Calculated properties

Formula; Space group; Functional; Theoretical band gap [eV]
monoclinic Sr₄GeTeI₂; P2/m, #10; HSE06 hybrid DFT; 0.69